First-principles data

| crystal | symmetry | case | method | remark | work function [eV] |
|---|---|---|---|---|---|
| TaVMoC<sub>2</sub>(11-20) | R3m | 9.1 Å thick film | HISS+SOC | - | 3.76 |
| SrCu<sub>2</sub>As<sub>2</sub>(100) | P4/nmm | 8.5 Å thick film | optPBE-vdW | - | 4.25 |
| La<sub>3</sub>GeS<sub>2</sub>(001) | Immm | 6.3 Å thick film | LDA | - | 2.64 |
| Y<sub>3</sub>NiZn<sub>2</sub>Al<sub>3</sub>(10-10) | P-62m | 12.0 Å thick film | r2SCAN | - | 3.02 |
| YPd<sub>2</sub>Sb | - | (11-20) film, approximately 11 Å thick, indexed in the unit cell of the ordered structure | PBEsol | - | 4.14 |
| Hf2TiNi2 | Immm | (001) surface, 12.6 Å film | LDA | - | 3.46 |
| Y<sub>3</sub>PTe<sub>2</sub>(10-10) | P-3m1 | 3.6 Å thick film | r²SCAN+SOC | - | 4.06 |
| Bi<sub>4</sub>Sb<sub>2</sub>S<sub>2</sub>Te<sub>7</sub> | - | Cd<sub>Bi</sub> defect (site 2 of 4) in a sheet, doped with 25% cadmium | PBEsol+D3(BJ) | doubtful | 5.51 |
| YNb<sub>2</sub>B<sub>6</sub> | - | (10-10) film, ~14 Å thick ({11-20} of the parent hexagonal lattice), outermost Nb replaced by Ta | HISS | - | 5.46 |
| MnAu<sub>8</sub>Cu<sub>2</sub> | - | (110) film, slab thickness of about 8 Å, indexed in the ordered cell, Au atoms nearest the surface replaced with Ag | HSE06 | - | 4.31 |
| ordered Zr<sub>0.4</sub>Ti<sub>0.6</sub>N(010) | Immm | 4.4 Å thick film | HSE06 | - | 2.44 |
| CaMn<sub>2</sub>NP | - | (100) film, approximately 7 Å thick, indexed in the unit cell of the ordered structure | r2SCAN | doubtful | 3.73 |
| RhCo(101) | I4<sub>1</sub>/amd | 13.0 Å thick film | r2SCAN | doubtful | 4.51 |
| HfIrIn(10-10) | P-62m | 22.1 Å thick film | vdW-DF3-opt1 | - | 4.43 |
| TaNb4Mn5 | P4/mmm | (110) surface, 8.6 Å film | HSE06 | doubtful | 4.41 |
| PdSnSe<sub>3</sub> | P2<sub>1</sub>/m | sheet, 2-layer-thick film | HSE06+D3(BJ) | - | 5.22 |
| Zr<sub>2</sub>TaFe | - | (110) film, approximately 9 Å thick, with Ru on the outermost Fe sites | HSEsol | - | 4.24 |
| SrAuAg(110) | Pnma | 4.0 Å thick film | r2SCAN | - | 2.99 |
| VNiSi(010) | Pnma | 3.5 Å thick film | PBEsol | - | 4.64 |
| Sr<sub>2</sub>Pd<sub>2</sub>Bi<sub>3</sub> | - | (100) film, slab thickness of about 11 Å, indexed in the ordered cell, Bi atoms nearest the surface replaced with Sb | HSE06 | - | 3.11 |
| HfTiInN(11-20) | P-3m1 | 7.9 Å thick film | r2SCAN | - | 3.46 |
| MgY<sub>2</sub>Au | - | (110) film, approximately 8 Å thick, with Pd on the outermost Au sites | HSE06 | - | 3.35 |
| V<sub>3</sub>Al(110) | P4/mmm | 8.6 Å thick film | HSE06 | - | 4.76 |
| Pd<sub>6</sub>Ge<sub>2</sub>S(10-10) | P-62m | 12.0 Å thick film | HSE12s | - | 4.64 |